Calculated properties

We ran Boltzmann equation in r²SCAN on SrLaInO4 in Pca2_1 and found that its r2SCAN BTE coherent share of κ_lat at 300 K is 15.85 %, its max-to-min anisotropy ratio of the phonon thermal conductivity at 300 K from r²SCAN BTE calculations is 1.31, its minimum over directions of the r2SCAN lattice thermal conductivity (LTC) at 300 K is 2.70 W/mK, its r2SCAN BTE mode-averaged phonon linewidth normalized by frequency at 300 K is 3.55 % and its BTE-calculated mean phonon thermal conductivity κph at 300 K using the r²SCAN functional is 3.18 W/mK. We ran Boltzmann equation in r²SCAN on ZnGa2GeN4 in I-42m and found that its r2SCAN BTE coherent share of κ_lat at 300 K is 0.22 %, its max-to-min anisotropy ratio of the phonon thermal conductivity at 300 K from r²SCAN BTE calculations is 1.05, its r2SCAN BTE phonon thermal conductivity κph in the direction of poorest heat conduction at 300 K is 84.70 W/mK, its r2SCAN BTE mode-averaged phonon linewidth normalized by frequency at 300 K is 0.39 % and its BTE-calculated mean phonon thermal conductivity κph at 300 K using the r²SCAN functional is 86.00 W/mK. We ran Boltzmann equation in r²SCAN on La2GaN3 in C2/c and found that its r2SCAN BTE coherent share of κ_lat at 300 K is 16.03 %, its max-to-min anisotropy ratio of the phonon thermal conductivity at 300 K from r²SCAN BTE calculations is 1.06, its minimum over directions of the r2SCAN lattice thermal conductivity (LTC) at 300 K is 2.65 W/mK, its r2SCAN BTE mode-averaged phonon linewidth normalized by frequency at 300 K is 2.83 % and its BTE-calculated mean phonon thermal conductivity κph at 300 K using the r²SCAN functional is 2.73 W/mK. When aluminum monosulfide in P6_3/mmc is calculated with Boltzmann equation in r²SCAN+rVV10, the r2SCAN BTE coherent share of κ_lat at 300 K is 0.00 %, the max-to-min anisotropy ratio of the phonon thermal conductivity at 300 K from r²SCAN BTE calculations is 19.04, the r2SCAN BTE phonon thermal conductivity κph in the direction of poorest heat conduction at 300 K is 3.04 W/mK, the r2SCAN BTE mode-averaged phonon linewidth normalized by frequency at 300 K is 0.60 % and the BTE-calculated mean phonon thermal conductivity κph at 300 K using the r²SCAN functional is 39.54 W/mK. We ran Boltzmann equation in r²SCAN on beta-Ga2O3 in C2/m and found that its r2SCAN BTE coherent share of κ_lat at 300 K is 1.76 %, its lattice thermal conductivity anisotropy κ_max/κ_min at 300 K (r2SCAN) is 1.65, its minimum over directions of the r2SCAN lattice thermal conductivity (LTC) at 300 K is 13.49 W/mK, its mean phonon Γ/ω (r2SCAN, 300 K) is 1.3 % and its BTE-calculated mean phonon thermal conductivity κph at 300 K using the r²SCAN functional is 17.52 W/mK. Experiment gives it a thermal conductivity of 21 W/(m K) (β). When Zn3MoN4 in Pmn21 is calculated with Boltzmann equation in r²SCAN, the r2SCAN BTE coherent share of κ_lat at 300 K is 0.83 %, the max-to-min anisotropy ratio of the phonon thermal conductivity at 300 K from r²SCAN BTE calculations is 1.21, the r2SCAN BTE phonon thermal conductivity κph in the direction of poorest heat conduction at 300 K is 28.99 W/mK, the r2SCAN BTE mode-averaged phonon linewidth normalized by frequency at 300 K is 1.08 % and the r²SCAN-calculated mean κph at 300 K is 31.49 W/mK. When aluminum selenide in Cc is calculated with Boltzmann equation in r²SCAN, the r2SCAN BTE coherent share of κ_lat at 300 K is 1.59 %, the max-to-min anisotropy ratio of the phonon thermal conductivity at 300 K from r²SCAN BTE calculations is 1.65, the r2SCAN BTE phonon thermal conductivity κph in the direction of poorest heat conduction at 300 K is 4.20 W/mK, the r2SCAN BTE mode-averaged phonon linewidth normalized by frequency at 300 K is 0.95 %, the BTE-calculated mean phonon thermal conductivity κph at 300 K using the r²SCAN functional is 5.19 W/mK and the direction-averaged κL (r2SCAN, 300 K, 20 nm grains) is 1.64 W/mK. We ran Boltzmann equation in r²SCAN on zinc-blende aluminum phosphide in F-43m and found that its r2SCAN BTE coherent share of κ_lat at 300 K is 0.43 %, its max-to-min anisotropy ratio of the phonon thermal conductivity at 300 K from r²SCAN BTE calculations is 1.00, its r2SCAN BTE phonon thermal conductivity κph in the direction of poorest heat conduction at 300 K is 106.58 W/mK, its r2SCAN BTE mode-averaged phonon linewidth normalized by frequency at 300 K is 0.28 % and its r²SCAN-calculated mean κph at 300 K is 106.6 W/mK. In the lab, it shows a thermal conductivity of 0.9 W/(cm K) (300 K). We ran Boltzmann equation in r²SCAN on chalcopyrite LiGaTe2 in I-42d and found that its r2SCAN BTE coherent share of κ_lat at 300 K is 1.29 %, its max-to-min anisotropy ratio of the phonon thermal conductivity at 300 K from r²SCAN BTE calculations is 1.42, its r2SCAN BTE phonon thermal conductivity κph in the direction of poorest heat conduction at 300 K is 5.76 W/mK, its r2SCAN BTE mode-averaged phonon linewidth normalized by frequency at 300 K is 1.06 %, its BTE-calculated mean phonon thermal conductivity κph at 300 K using the r²SCAN functional is 6.57 W/mK and its direction-averaged κL (r2SCAN, 300 K, 20 nm grains) is 1.5 W/mK. When MgGeP2 in I-42d is calculated with Boltzmann equation in r²SCAN+rVV10, the r2SCAN BTE coherent share of κ_lat at 300 K is 0.95 %, the max-to-min anisotropy ratio of the phonon thermal conductivity at 300 K from r²SCAN BTE calculations is 1.15, the r2SCAN BTE phonon thermal conductivity κph in the direction of poorest heat conduction at 300 K is 21.72 W/mK, the r2SCAN BTE mode-averaged phonon linewidth normalized by frequency at 300 K is 0.70 %, the BTE-calculated mean phonon thermal conductivity κph at 300 K using the r²SCAN functional is 22.78 W/mK and the average lattice thermal conductivity at 300 K for a grain size of 50 nm (r2SCAN+rVV10) is 7.2 W/mK. We ran Boltzmann equation in r²SCAN on Cu2InBS4 in I-4 and found that its r2SCAN BTE coherent share of κ_lat at 300 K is 3.43 %, its max-to-min anisotropy ratio of the phonon thermal conductivity at 300 K from r²SCAN BTE calculations is 1.03, its r2SCAN BTE phonon thermal conductivity κph in the direction of poorest heat conduction at 300 K is 4.26 W/mK, its r2SCAN BTE mode-averaged phonon linewidth normalized by frequency at 300 K is 3.57 % and its BTE-calculated mean phonon thermal conductivity κph at 300 K using the r²SCAN functional is 4.34 W/mK. We ran Boltzmann equation in r²SCAN+rVV10 on SrCa(O2)2 in C2 and found that its r2SCAN BTE coherent share of κ_lat at 300 K is 4.00 %, its max-to-min anisotropy ratio of the phonon thermal conductivity at 300 K from r²SCAN BTE calculations is 1.20, its r2SCAN BTE phonon thermal conductivity κph in the direction of poorest heat conduction at 300 K is 5.06 W/mK, its r2SCAN BTE mode-averaged phonon linewidth normalized by frequency at 300 K is 2.00 % and its BTE-calculated mean phonon thermal conductivity κph at 300 K using the r²SCAN functional is 5.50 W/mK. When BaGa2Se4 in Cccm is calculated with Boltzmann equation in r²SCAN, the r2SCAN BTE coherent share of κ_lat at 300 K is 4.09 %, the lattice thermal conductivity anisotropy κ_max/κ_min at 300 K (r2SCAN) is 2.96, the minimum over directions of the r2SCAN lattice thermal conductivity (LTC) at 300 K is 1.37 W/mK, the mean phonon Γ/ω (r2SCAN, 300 K) is 1.6 % and the BTE-calculated mean phonon thermal conductivity κph at 300 K using the r²SCAN functional is 2.34 W/mK. When Cd4TeS3 in R3m is calculated with Boltzmann equation in r²SCAN+rVV10, the r2SCAN BTE coherent share of κ_lat at 300 K is 3.00 %, the max-to-min anisotropy ratio of the phonon thermal conductivity at 300 K from r²SCAN BTE calculations is 1.52, the r2SCAN BTE phonon thermal conductivity κph in the direction of poorest heat conduction at 300 K is 2.85 W/mK, the r2SCAN BTE mode-averaged phonon linewidth normalized by frequency at 300 K is 1.70 %, the BTE-calculated mean phonon thermal conductivity κph at 300 K using the r²SCAN functional is 3.84 W/mK and the average lattice thermal conductivity at 300 K for a grain size of 20 nm (r2SCAN+rVV10) is 1.53 W/mK. We ran Boltzmann equation in r²SCAN+rVV10 on Rb2Zn3SiAs4 in C222 and found that its r2SCAN BTE coherent share of κ_lat at 300 K is 10.72 %, its max-to-min anisotropy ratio of the phonon thermal conductivity at 300 K from r²SCAN BTE calculations is 2.36, its r2SCAN BTE phonon thermal conductivity κph in the direction of poorest heat conduction at 300 K is 0.88 W/mK, its r2SCAN BTE mode-averaged phonon linewidth normalized by frequency at 300 K is 2.82 % and its BTE-calculated mean phonon thermal conductivity κph at 300 K using the r²SCAN functional is 1.68 W/mK. We ran Boltzmann equation in r²SCAN on tetragonal lanthanum oxyfluoride in P4/nmm and found that its r2SCAN BTE coherent share of κ_lat at 300 K is 3.24 %, its max-to-min anisotropy ratio of the phonon thermal conductivity at 300 K from r²SCAN BTE calculations is 1.76, its r2SCAN BTE phonon thermal conductivity κph in the direction of poorest heat conduction at 300 K is 4.78 W/mK, its mean phonon Γ/ω (r2SCAN, 300 K) is 2.4 % and its BTE-calculated mean phonon thermal conductivity κph at 300 K using the r²SCAN functional is 7.19 W/mK. When InGeSe3 in P-31m is calculated with Boltzmann equation in r²SCAN+rVV10, the r2SCAN BTE coherent share of κ_lat at 300 K is 3.68 %, the max-to-min anisotropy ratio of the phonon thermal conductivity at 300 K from r²SCAN BTE calculations is 3.52, the r2SCAN BTE phonon thermal conductivity κph in the direction of poorest heat conduction at 300 K is 1.29 W/mK, the r2SCAN BTE mode-averaged phonon linewidth normalized by frequency at 300 K is 1.91 %, the BTE-calculated mean phonon thermal conductivity κph at 300 K using the r²SCAN functional is 3.45 W/mK and the average lattice thermal conductivity at 300 K for a grain size of 20 nm (r2SCAN+rVV10) is 1.226 W/mK. We ran Boltzmann equation in r²SCAN on AgMg2InSe4 in Cm and found that its r2SCAN BTE coherent share of κ_lat at 300 K is 8.43 %, its max-to-min anisotropy ratio of the phonon thermal conductivity at 300 K from r²SCAN BTE calculations is 1.90, its minimum over directions of the r2SCAN lattice thermal conductivity (LTC) at 300 K is 0.91 W/mK, its r2SCAN BTE mode-averaged phonon linewidth normalized by frequency at 300 K is 4.03 % and its BTE-calculated mean phonon thermal conductivity κph at 300 K using the r²SCAN functional is 1.26 W/mK. We ran Boltzmann equation in r²SCAN on Sr3Sn2O7 in Cmc21 and found that its r2SCAN BTE coherent share of κ_lat at 300 K is 23.70 %, its max-to-min anisotropy ratio of the phonon thermal conductivity at 300 K from r²SCAN BTE calculations is 1.37, its r2SCAN BTE phonon thermal conductivity κph in the direction of poorest heat conduction at 300 K is 2.04 W/mK, its r2SCAN BTE mode-averaged phonon linewidth normalized by frequency at 300 K is 3.76 % and its BTE-calculated mean phonon thermal conductivity κph at 300 K using the r²SCAN functional is 2.41 W/mK. We ran Boltzmann equation in r²SCAN+rVV10 on chalcopyrite ZnSiSb2 and found that its r2SCAN BTE coherent share of κ_lat at 300 K is 0.62 %, its max-to-min anisotropy ratio of the phonon thermal conductivity at 300 K from r²SCAN BTE calculations is 1.07, its r2SCAN BTE phonon thermal conductivity κph in the direction of poorest heat conduction at 300 K is 20.45 W/mK, its r2SCAN BTE mode-averaged phonon linewidth normalized by frequency at 300 K is 0.56 % and its BTE-calculated mean phonon thermal conductivity κph at 300 K using the r²SCAN functional is 21.33 W/mK. When wurtzite-stannite Li2CdGeS4 is calculated with Boltzmann equation in r²SCAN, the r2SCAN BTE coherent share of κ_lat at 300 K is 2.39 %, the max-to-min anisotropy ratio of the phonon thermal conductivity at 300 K from r²SCAN BTE calculations is 1.78, the r2SCAN BTE phonon thermal conductivity κph in the direction of poorest heat conduction at 300 K is 3.55 W/mK, the r2SCAN BTE mode-averaged phonon linewidth normalized by frequency at 300 K is 1.39 % and the r²SCAN-calculated mean κph at 300 K is 4.98 W/mK. When Ga2GeTe in I-42d is calculated with Boltzmann equation in r²SCAN, the r2SCAN BTE coherent share of κ_lat at 300 K is 1.52 %, the max-to-min anisotropy ratio of the phonon thermal conductivity at 300 K from r²SCAN BTE calculations is 1.10, the r2SCAN BTE phonon thermal conductivity κph in the direction of poorest heat conduction at 300 K is 9.18 W/mK, the r2SCAN BTE mode-averaged phonon linewidth normalized by frequency at 300 K is 0.92 %, the BTE-calculated mean phonon thermal conductivity κph at 300 K using the r²SCAN functional is 9.81 W/mK and the direction-averaged κL (r2SCAN, 300 K, 20 nm grains) is 2.55 W/mK. When lanthanum oxytelluride in I4/mmm is calculated with Boltzmann equation in r²SCAN, the r2SCAN BTE coherent share of κ_lat at 300 K is 1.47 %, the max-to-min anisotropy ratio of the phonon thermal conductivity at 300 K from r²SCAN BTE calculations is 2.45, the minimum over directions of the r2SCAN lattice thermal conductivity (LTC) at 300 K is 3.93 W/mK, the r2SCAN BTE mode-averaged phonon linewidth normalized by frequency at 300 K is 1.64 % and the BTE-calculated mean phonon thermal conductivity κph at 300 K using the r²SCAN functional is 7.73 W/mK. We ran Boltzmann equation in r²SCAN+rVV10 on chalcopyrite MgSnP2 and found that its r2SCAN BTE coherent share of κ_lat at 300 K is 0.71 %, its max-to-min anisotropy ratio of the phonon thermal conductivity at 300 K from r²SCAN BTE calculations is 1.14, its r2SCAN BTE phonon thermal conductivity κph in the direction of poorest heat conduction at 300 K is 17.86 W/mK, its r2SCAN BTE mode-averaged phonon linewidth normalized by frequency at 300 K is 0.75 %, its BTE-calculated mean phonon thermal conductivity κph at 300 K using the r²SCAN functional is 18.68 W/mK and its average lattice thermal conductivity at 300 K for a grain size of 20 nm (r2SCAN+rVV10) is 3.13 W/mK. We ran Boltzmann equation in r²SCAN+rVV10 on AgZnGaSe3 in Cm and found that its r2SCAN BTE coherent share of κ_lat at 300 K is 5.62 %, its maximum-to-minimum directional phonon thermal conductivity ratio at 300 K from vdW-corrected r²SCAN is 1.59, its smallest principal value of the lattice thermal conductivity tensor at 300 K from r²SCAN with van der Waals interactions is 1.47 W/mK, its average frequency-normalised phonon broadening at 300 K from r2SCAN including dispersion interactions is 3.4 % and its BTE-calculated mean phonon thermal conductivity κph at 300 K using the r²SCAN functional is 1.84 W/mK. We ran Boltzmann equation in r²SCAN on Ga2AlN3 in Imm2 and found that its r2SCAN BTE coherent share of κ_lat at 300 K is 0.07 %, its max-to-min anisotropy ratio of the phonon thermal conductivity at 300 K from r²SCAN BTE calculations is 1.31, its r2SCAN BTE phonon thermal conductivity κph in the direction of poorest heat conduction at 300 K is 113.78 W/mK, its mean phonon Γ/ω (r2SCAN, 300 K) is 0.3 % and its BTE-calculated mean phonon thermal conductivity κph at 300 K using the r²SCAN functional is 126.73 W/mK. We ran Boltzmann equation in r²SCAN on La3ZnRhS7 in P63 and found that its r2SCAN BTE coherent share of κ_lat at 300 K is 9.85 %, its lattice thermal conductivity anisotropy κ_max/κ_min at 300 K (r2SCAN) is 2.87, its minimum over directions of the r2SCAN lattice thermal conductivity (LTC) at 300 K is 1.20 W/mK, its mean phonon Γ/ω (r2SCAN, 300 K) is 1.7 % and its BTE-calculated mean phonon thermal conductivity κph at 300 K using the r²SCAN functional is 1.95 W/mK. We ran Boltzmann equation in r²SCAN+rVV10 on ZnMnAl4Se8 in P-4 and found that its r2SCAN BTE coherent share of κ_lat at 300 K is 1.00 % and its r2SCAN BTE mode-averaged phonon linewidth normalized by frequency at 300 K is 0.80 %. When Cu2Al2Te3S in C2 is calculated with Boltzmann equation in r²SCAN, the r2SCAN BTE coherent share of κ_lat at 300 K is 0.89 %, the max-to-min anisotropy ratio of the phonon thermal conductivity at 300 K from r²SCAN BTE calculations is 1.22, the r2SCAN BTE phonon thermal conductivity κph in the direction of poorest heat conduction at 300 K is 6.26 W/mK, the r2SCAN BTE mode-averaged phonon linewidth normalized by frequency at 300 K is 1.91 % and the BTE-calculated mean phonon thermal conductivity κph at 300 K using the r²SCAN functional is 6.95 W/mK. When Sr2SeS in R-3m is calculated with Boltzmann equation in r²SCAN+rVV10, the r2SCAN BTE coherent share of κ_lat at 300 K is 0.90 %, the max-to-min anisotropy ratio of the phonon thermal conductivity at 300 K from r²SCAN BTE calculations is 1.03, the r2SCAN BTE phonon thermal conductivity κph in the direction of poorest heat conduction at 300 K is 8.29 W/mK, the r2SCAN BTE mode-averaged phonon linewidth normalized by frequency at 300 K is 0.92 % and the BTE-calculated mean phonon thermal conductivity κph at 300 K using the r²SCAN functional is 8.37 W/mK. We ran Boltzmann equation in r²SCAN on Sr3Ga2O6 in I4/mmm and found that its r2SCAN BTE coherent share of κ_lat at 300 K is 9.69 %, its lattice thermal conductivity anisotropy κ_max/κ_min at 300 K (r2SCAN) is 1.37, its minimum over directions of the r2SCAN lattice thermal conductivity (LTC) at 300 K is 4.52 W/mK, its mean phonon Γ/ω (r2SCAN, 300 K) is 3.0 % and its BTE-calculated mean phonon thermal conductivity κph at 300 K using the r²SCAN functional is 5.64 W/mK. We ran Boltzmann equation in r²SCAN on B-type Sc2O3 in C2/m and found that its r2SCAN BTE coherent share of κ_lat at 300 K is 13.76 %, its max-to-min anisotropy ratio of the phonon thermal conductivity at 300 K from r²SCAN BTE calculations is 1.53, its minimum over directions of the r2SCAN lattice thermal conductivity (LTC) at 300 K is 5.10 W/mK, its r2SCAN BTE mode-averaged phonon linewidth normalized by frequency at 300 K is 3.03 % and its BTE-calculated mean phonon thermal conductivity κph at 300 K using the r²SCAN functional is 6.05 W/mK. Experimentally, Sc2O3 (bixbyite, Ia-3) has a thermal conductivity of 16.5 W/(m K) (303 K, undoped).